First-principles data

With DFT-r2SCAN, we obtain for Ta₂V₄In₃C₃ (C2/c, no. 15) a nearest neighbours (V–C) of 2.04 Å, a nearest neighbours (Ta–C) of 2.12 Å and a nearest neighbours (V–In) of 2.95 Å. With r²SCAN+rVV10, we obtain for Sn₂OF₂ (C2/m, no. 12) a nearest neighbours (Sn–O) of 2.06 Å and a nearest neighbours (Sn–F) of 2.14 Å. Calculations on K₆PbF₈ (R-3, no. 148) with DFT-r2SCAN yield a nearest neighbours (Pb–F) of 2.44 Å and a nearest neighbours (K–F) of 2.63 Å. Calculations on BaUTeO₆ (P-31c, no. 163) with DFT-r2SCAN yield a nearest neighbours (U–O) of 2.10 Å, a nearest neighbours (Te–O) of 2.16 Å and a nearest neighbours (Ba–O) of 2.73 Å. With DFT-r2SCAN, we obtain for Pd7AsP2 (I4/mmm) a nearest neighbours (Pd–P) of 2.36 Å and a nearest neighbours (Pd–As) of 2.79 Å. With DFT-r2SCAN, we obtain for YIn (Pnma, no. 62) a nearest neighbours (Y–In) of 3.11 Å. Calculations on V2CrIr2CuAl2 (P-4m2) with DFT-r2SCAN yield a nearest neighbours (V–Cr) of 2.54 Å, a nearest neighbours (V–Ir) of 2.54 Å, a nearest neighbours (Cu–Al) of 2.55 Å and a nearest neighbours (Ir–Al) of 2.55 Å. Calculations on ErFe₅P₃ (Pnma, no. 62) with DFT-r2SCAN yield a nearest neighbours (Fe–P) of 2.27 Å and a nearest neighbours (Er–P) of 2.80 Å. Calculations on C₂₈H₂₈Cl₆Fe₂N₄O₂S₂ (P-1, no. 2) with r²SCAN+rVV10 yield a nearest neighbours (C–Cl) of 1.77 Å and a nearest neighbours (Fe–C) of 2.01 Å. Calculations on Y₄SnBiN (Cmcm, no. 63) with r²SCAN+rVV10 yield a nearest neighbours (Y–N) of 2.33 Å, a nearest neighbours (Y–Sn) of 3.13 Å and a nearest neighbours (Y–Bi) of 3.16 Å. With DFT-r2SCAN, we obtain for MnCoIrGa (F-43m, no. 216) a nearest neighbours (Co–Ga) of 2.57 Å, a nearest neighbours (Mn–Co) of 2.57 Å and a nearest neighbours (Mn–Ir) of 2.57 Å. With r²SCAN+rVV10, we obtain for Na₂BiInTe₄ (P2/m, no. 10) a nearest neighbours (In–Te) of 3.01 Å, a nearest neighbours (Bi–Te) of 3.12 Å and a nearest neighbours (Na–Te) of 3.18 Å. With DFT-r2SCAN, we obtain for LaTaN₃ (C2/m, no. 12) a nearest neighbours (N–N) of 1.37 Å, a nearest neighbours (Ta–N) of 1.88 Å and a nearest neighbours (La–N) of 2.40 Å. With r²SCAN+U, we obtain for NaCr(CO₃)(SO₄) (P2₁, no. 4) a nearest neighbours (C–O) of 1.23 Å, a nearest neighbours (S–O) of 1.46 Å, a nearest neighbours (Cr–O) of 1.93 Å and a nearest neighbours (Na–O) of 2.37 Å. Calculations on TlMnAlF6 (Imma) with r²SCAN+U yield a nearest neighbours (Al–F) of 1.79 Å, a nearest neighbours (Mn–F) of 2.09 Å and a nearest neighbours (Tl–F) of 2.72 Å. Calculations on Ir₅Al (Cmmm, no. 65) with DFT-r2SCAN yield a nearest neighbours (Ir–Ir) of 2.67 Å and a nearest neighbours (Ir–Al) of 2.70 Å. With r²SCAN+U+rVV10, we obtain for CsNiInCl6 (P312) a nearest neighbours (Ni–Cl) of 2.42 Å, a nearest neighbours (In–Cl) of 2.52 Å and a nearest neighbours (Cs–Cl) of 3.42 Å. With DFT-r2SCAN, we obtain for Ge14Si17P (Pm) a nearest neighbours (Si–P) of 2.31 Å, a nearest neighbours (Si–Si) of 2.35 Å and a nearest neighbours (Ge–Si) of 2.39 Å. Calculations on MgRhSi (P4/nmm) with DFT-r2SCAN yield a nearest neighbours (Rh–Si) of 2.41 Å and a nearest neighbours (Mg–Si) of 2.74 Å. Calculations on CsYHgF6 (Imma) with DFT-r2SCAN yield a nearest neighbours (Y–F) of 2.16 Å, a nearest neighbours (Hg–F) of 2.20 Å and a nearest neighbours (Cs–F) of 2.94 Å. Calculations on Rb₂Ni₂PtSe₄ (Fmmm, no. 69) with r²SCAN+rVV10 yield a nearest neighbours (Ni–Se) of 2.33 Å, a nearest neighbours (Pt–Se) of 2.46 Å and a nearest neighbours (Rb–Se) of 3.60 Å. With r²SCAN+rVV10, we obtain for Bi₂SeCl (R-3m, no. 166) a nearest neighbours (Bi–Se) of 2.85 Å, a nearest neighbours (Bi–Cl) of 2.95 Å and a nearest neighbours (Bi–Bi) of 3.00 Å. Calculations on CsCuFe₂Cl₈ (C2/m, no. 12) with r²SCAN+U+rVV10 yield a nearest neighbours (Fe–Cl) of 2.19 Å, a nearest neighbours (Cu–Cl) of 2.36 Å and a nearest neighbours (Cs–Cl) of 3.52 Å. With DFT-r2SCAN, we obtain for Tl3CuF6 (R-3m) a nearest neighbours (Cu–F) of 1.91 Å and a nearest neighbours (Tl–F) of 2.58 Å.